Q: What does r2SCAN give for Li$_2$CdI$_4$ (space group P-42m) ((001) biaxial strain, ε = +2.4%)?
A: The strain normal to the (001) plane is -3.224 %.

Q: What does LDA give for PtPd$_2$Cd (space group P4/mmm)?
A: The volume is 15.1 Å³/atom.

Q: What does PBEsol give for In$_2$Ga$_3$As$_5$ (space group I-4m2)?
A: The volume is 24.8 Å³/atom.

Q: What does HISS+SOC give for In$_2$AlGaB$_2$N$_6$ (space group P1) (at 4.5 gigapascals)?
A: The theoretical band gap is 3.67 eV.